Computed values

The (010) surface of orthorhombic PtSi in Pnma (9.0 Å film) was studied in r2SCAN meta-GGA, where its near-Fermi-level density of states (DOS, window half-width ≈ 0.4 eV) equals 0.335 states/eV per atom. Within GGA-PBE, a neutral Ni interstitial in trigonal PtNi₂Cu₂Al₅ in P3m1, no. 156 (30-atom cell) is found to have a near-Fermi-level density of states (DOS, window half-width ≈ 0.4 eV) of 0.327 states/eV per atom. Within SCAN, orthorhombic Fe₃CoNi₈ in Pmmm, no. 47 is found to have a near-Fermi-level density of states (DOS, window half-width ≈ 0.4 eV) of 0.521 states/eV per atom, an electron spin polarization in an energy window around EF of -44.28 % and a maximum local spin moment of 3.204 μB. C substituting for P (next to 4 Mo and 2 W) in TaWMoP3 in Amm2 (16.7% C) was studied in GGA-PBEsol, where its near-Fermi-level density of states (DOS, window half-width ≈ 0.4 eV) equals 0.378 states/eV per atom.